Calculated properties

According to r2SCAN+U, Fe2O12Y5 (space group No. 5) has a calculated direct band gap of 0.79 eV.

According to DFT-HSE06, HfLiRhSn (space group No. 216) has a calculated direct band gap of 2.30 eV.

According to r2SCAN+U, U3O8 (space group Cmcm) has a calculated direct band gap of 1.55 eV.

According to r2SCAN+D4, GeClF3 (space group Cmc21) has a heat of formation of -2.2 eV atom⁻¹.